Computed values

We ran r2SCAN+rVV10 on one Ar atom in a-SnO₂ (at one cell's bottleneck, in a ring of 5 Sn and 5 O atoms, centred 1.46 Å from the nearest atom of the undisturbed glass, closest contact Ar to O 2.46 Å, at the transition state) (remark: a learned potential made the glass; bonds of the glass change) and found that its net charge on the Ar atom by Bader partitioning is -0.05 e, its maximum displacement magnitude among the glass matrix atoms is 1.02 angstrom and its deformation energy of the glass is 2.03 eV.
We ran r2SCAN+rVV10 on one Ar atom in a-GeO₂ (at one cell's lowest site, centred 2.97 Å from the nearest atom of the undisturbed glass, closest contact Ar to O 3.08 Å, at rest) (remark: a learned potential made the glass) and found that its net charge on the Ar atom by Bader partitioning is 0.00 e, its maximum displacement magnitude among the glass matrix atoms is 0.11 angstrom and its deformation energy of the glass is 0.01 eV.